First-principles data

| Compound | Space group | Method | ΔE relative to I4/mcm [meV/atom] |
|---|---|---|---|
| cubic lanthanum aluminate | No. 221 | DFT-PBE | 6.43 |
| thallium tetrafluoroaluminate (TlAlF₄) | No. 123 | DFT-PBEsol | 3.62 |